Computed values

Task: estimate the LAK with a full core hole on r²SCAN geometries result for an O atom (neighbours Ga at 1.80 Å (which has 4 O), Ga at 1.97 Å (5 O), Zn at 2.03 Å (4 O), Zn at 2.49 Å (5 O); 2.17 Å from the defect) at an O vacancy (charge +2; the missing O was bonded to 2 Ga and 2 Zn; nearest metals Ga at 2.1 Å, Zn at 2.2 Å, Zn at 2.5 Å, Ga at 2.6 Å and Ga at 3.4 Å) in amorphous In-Ga-Zn oxide (In:Ga:Zn = 1:2:1) (1 eV broadening, energy scale calibrated to ZnO's measured peak) (remark: not checked against measurements; a learned potential made the glass).
Answer: cross section at the 1st of 3 maxima in the O K-edge NEXAFS spectrum 1.01 Mb, oxygen K-edge photoabsorption cross section at peak 2 of 3 0.79 Mb and O K-edge XANES peak cross-section (peak 3 of 3) 0.41 Mb

Task: estimate the r²SCAN with a full core hole result for an O atom (neighbours Zn at 2.02 Å (which has 4 O), In at 2.09 Å (6 O), In at 2.21 Å (6 O), In at 2.29 Å (6 O)) in amorphous In-Zn mixed oxide with a molar In-to-Zn ratio of 5:1 (quenched sample no. 6, free of defects, convolved with a 1 eV broadening function, energies calibrated on the observed peak of ZnO) (remark: not checked against measurements; a learned potential made the glass).
Answer: cross section at the 1st of 2 maxima in the O K-edge NEXAFS spectrum 1.09 Mb and oxygen K-edge photoabsorption cross section at peak 2 of 2 0.96 Mb

Q: What does r²SCAN with half a core hole give for an O atom (neighbours Ga at 1.93 Å (which has 4 O), Ga at 2.17 Å (6 O), In at 2.21 Å (6 O), In at 2.22 Å (5 O)) in amorphous In-Ga oxide (In:Ga = 1:5) (defect-free, quenched sample 2, 1 eV broadening, energy scale calibrated to ZnO's measured peak) (remark: not checked against measurements; a learned potential made the glass)?
A: The cross section at the 1st of 3 maxima in the O K-edge NEXAFS spectrum is 1.11 Mb, the oxygen K-edge photoabsorption cross section at peak 2 of 3 is 1.02 Mb and the O K-edge XANES peak cross-section (peak 3 of 3) is 1.06 Mb.

Task: estimate the r²SCAN with half a core hole result for the mean spectrum of 8 random O atoms in amorphous In2O3 (quenched sample no. 6, free of defects, convolved with a 1 eV broadening function, energies calibrated on the observed peak of ZnO) (remark: not checked against measurements; a learned potential made the glass).
Answer: cross section at the 1st of 2 maxima in the O K-edge NEXAFS spectrum 1.18 Mb and oxygen K-edge photoabsorption cross section at peak 2 of 2 0.84 Mb

Task: estimate the LAK with a full core hole on r²SCAN geometries result for an O atom (of a hydroxyl; neighbours Zn at 2.04 Å (which has 4 O), Zn at 2.06 Å (4 O), In at 2.47 Å (6 O); H at 0.989 Å; 0.99 Å from the defect) at interstitial H (charge +1; as a hydroxyl; nearest metals Zn at 2.4 Å, Zn at 2.4 Å, Zn at 2.5 Å, In at 2.7 Å and Zn at 2.7 Å) in amorphous In-Zn oxide (In:Zn = 1:5) (1 eV broadening, energy scale calibrated to ZnO's measured peak) (remark: not checked against measurements; a learned potential made the glass).
Answer: cross section at the 1st of 3 maxima in the O K-edge NEXAFS spectrum 0.97 Mb, oxygen K-edge photoabsorption cross section at peak 2 of 3 1.40 Mb and O K-edge XANES peak cross-section (peak 3 of 3) 0.39 Mb

Task: estimate the r²SCAN with half a core hole result for the mean spectrum of 8 random O atoms in amorphous In-Zn oxide (In:Zn = 1:2) (defect-free, quenched sample 4, 1 eV broadening, energy scale calibrated to ZnO's measured peak) (remark: not checked against measurements; a learned potential made the glass).
Answer: X-ray absorption cross section at the single peak of the oxygen K edge 0.95 Mb

Task: estimate the LAK with a full core hole on r²SCAN geometries result for an O atom (neighbours Ga at 1.83 Å (which has 5 O), Zn at 1.88 Å (4 O), Zn at 1.94 Å (4 O)) in amorphous Ga-Zn mixed oxide with a molar Ga-to-Zn ratio of 1:2 (quenched sample no. 6, free of defects, convolved with a 1 eV broadening function, energies calibrated on the observed peak of ZnO) (remark: not checked against measurements; a learned potential made the glass).
Answer: cross section at the 1st of 4 maxima in the O K-edge NEXAFS spectrum 0.83 Mb, oxygen K-edge photoabsorption cross section at peak 2 of 4 0.81 Mb, O K-edge XANES peak cross-section (peak 3 of 4) 0.85 Mb and O K-edge XAS peak cross-section (peak 4 of 4) 0.42 Mb

Task: estimate the r²SCAN with a full core hole result for an O atom (neighbours Ga at 1.87 Å (which has 4 O), Zn at 1.90 Å (3 O), Zn at 2.00 Å (4 O), Zn at 2.38 Å (4 O)) in amorphous In-Ga-Zn oxide (In:Ga:Zn = 1:1:2) (defect-free, quenched sample 5, 1 eV broadening, energy scale calibrated to ZnO's measured peak) (remark: not checked against measurements; a learned potential made the glass).
Answer: cross section at the 1st of 2 maxima in the O K-edge NEXAFS spectrum 1.41 Mb and oxygen K-edge photoabsorption cross section at peak 2 of 2 0.43 Mb

Q: What does r²SCAN with half a core hole give for an O atom (neighbours Ga at 1.79 Å (which has 4 O), Ga at 1.83 Å (4 O), Zn at 2.12 Å (5 O)) in amorphous Ga-Zn mixed oxide with a molar Ga-to-Zn ratio of 1:5 (quenched sample no. 5, free of defects, convolved with a 1 eV broadening function, energies calibrated on the observed peak of ZnO) (remark: not checked against measurements; a learned potential made the glass)?
A: The cross section at the 1st of 3 maxima in the O K-edge NEXAFS spectrum is 0.96 Mb, the oxygen K-edge photoabsorption cross section at peak 2 of 3 is 1.07 Mb and the O K-edge XANES peak cross-section (peak 3 of 3) is 0.53 Mb.

Q: What does LAK with a full core hole on r²SCAN geometries give for an O atom (neighbours In at 2.08 Å (which has 5 O), In at 2.15 Å (5 O), In at 2.24 Å (6 O)) in amorphous In-Ga mixed oxide with a molar In-to-Ga ratio of 2:1 (quenched sample no. 4, free of defects, convolved with a 1 eV broadening function, energies calibrated on the observed peak of ZnO) (remark: not checked against measurements; a learned potential made the glass)?
A: The cross section at the 1st of 3 maxima in the O K-edge NEXAFS spectrum is 0.77 Mb, the oxygen K-edge photoabsorption cross section at peak 2 of 3 is 0.76 Mb and the O K-edge XANES peak cross-section (peak 3 of 3) is 0.80 Mb.

Task: estimate the r²SCAN with half a core hole result for an O atom (of a hydroxyl; neighbours Ga at 2.06 Å (which has 5 O), Zn at 2.14 Å (5 O), In at 2.17 Å (6 O); H at 0.964 Å; 0.96 Å from the defect) at interstitial H (charge +1; as a hydroxyl; nearest metals Ga at 2.3 Å, In at 2.5 Å, Ga at 2.5 Å, Zn at 2.6 Å and Ga at 2.7 Å) in amorphous InGaZnO4 (cooled at 270 K/ps) (1 eV broadening, energy scale calibrated to ZnO's measured peak) (remark: not checked against measurements; a learned potential made the glass).
Answer: cross section at the 1st of 3 maxima in the O K-edge NEXAFS spectrum 1.39 Mb, oxygen K-edge photoabsorption cross section at peak 2 of 3 0.95 Mb and O K-edge XANES peak cross-section (peak 3 of 3) 0.74 Mb

Q: What does r²SCAN with half a core hole give for an O atom (neighbours Zn at 1.92 Å (which has 4 O), In at 2.09 Å (6 O), In at 2.13 Å (5 O)) in amorphous In-Zn mixed oxide with a molar In-to-Zn ratio of 1:1 (quenched sample no. 7, free of defects, convolved with a 1 eV broadening function, energies calibrated on the observed peak of ZnO) (remark: not checked against measurements; a learned potential made the glass)?
A: The cross section at the 1st of 5 maxima in the O K-edge NEXAFS spectrum is 0.94 Mb, the oxygen K-edge photoabsorption cross section at peak 2 of 5 is 0.81 Mb, the O K-edge XANES peak cross-section (peak 3 of 5) is 0.83 Mb, the O K-edge XAS peak cross-section (peak 4 of 5) is 0.59 Mb and the O K-edge XAS peak cross-section (peak 5 of 5) is 0.44 Mb.

Task: estimate the r²SCAN with a full core hole result for an O atom (neighbours Ga at 1.90 Å (which has 5 O), In at 2.01 Å (4 O), In at 2.03 Å (5 O); 2.67 Å from the defect) at an O vacancy (charge 0; the missing O was bonded to 4 In; nearest metals In at 1.9 Å, In at 2.3 Å, In at 2.6 Å, In at 2.6 Å and In at 2.8 Å) in non-crystalline In–Ga–Zn oxide with [In]:[Ga]:[Zn] = 3:1:1 (smeared by 1 eV, energy axis anchored to the peak position measured for ZnO) (remark: not checked against measurements; a learned potential made the glass; it may ionize in a larger cell).
Answer: cross section at the 1st of 5 maxima in the O K-edge NEXAFS spectrum 0.60 Mb, oxygen K-edge photoabsorption cross section at peak 2 of 5 0.62 Mb, O K-edge XANES peak cross-section (peak 3 of 5) 0.69 Mb, O K-edge XAS peak cross-section (peak 4 of 5) 0.88 Mb and O K-edge XAS peak cross-section (peak 5 of 5) 0.39 Mb

Q: What does r²SCAN with a full core hole give for an O atom (neighbours Ga at 1.91 Å (which has 5 O), In at 2.08 Å (5 O), In at 2.12 Å (6 O)) in amorphous In-Ga-Zn oxide (In:Ga:Zn = 3:2:1) (defect-free, quenched sample 3, 1 eV broadening, energy scale calibrated to ZnO's measured peak) (remark: not checked against measurements; a learned potential made the glass)?
A: The cross section at the 1st of 3 maxima in the O K-edge NEXAFS spectrum is 1.13 Mb, the oxygen K-edge photoabsorption cross section at peak 2 of 3 is 0.74 Mb and the O K-edge XANES peak cross-section (peak 3 of 3) is 0.38 Mb.

Task: estimate the r²SCAN with half a core hole result for an O atom (neighbours Ga at 1.85 Å (which has 4 O), Ga at 1.91 Å (5 O), Ga at 2.05 Å (5 O); 2.34 Å from the defect) at an O vacancy (charge +2; the missing O was bonded to 1 In and 2 Ga; nearest metals Ga at 2.1 Å, Ga at 2.3 Å, Ga at 2.5 Å, In at 2.9 Å and Ga at 2.9 Å) in non-crystalline In–Ga–Zn oxide with [In]:[Ga]:[Zn] = 1:4:1 (smeared by 1 eV, energy axis anchored to the peak position measured for ZnO) (remark: not checked against measurements; a learned potential made the glass).
Answer: cross section at the 1st of 2 maxima in the O K-edge NEXAFS spectrum 1.15 Mb and oxygen K-edge photoabsorption cross section at peak 2 of 2 0.87 Mb

Q: What does r²SCAN with a full core hole give for an O atom (neighbours Ga at 1.83 Å (which has 4 O), Zn at 1.95 Å (4 O), Zn at 1.95 Å (4 O)) in non-crystalline In–Ga–Zn oxide with [In]:[Ga]:[Zn] = 1:3:2 (quenched sample no. 5, free of defects, convolved with a 1 eV broadening function, energies calibrated on the observed peak of ZnO) (remark: not checked against measurements; a learned potential made the glass)?
A: The cross section at the 1st of 3 maxima in the O K-edge NEXAFS spectrum is 0.99 Mb, the oxygen K-edge photoabsorption cross section at peak 2 of 3 is 0.94 Mb and the O K-edge XANES peak cross-section (peak 3 of 3) is 0.51 Mb.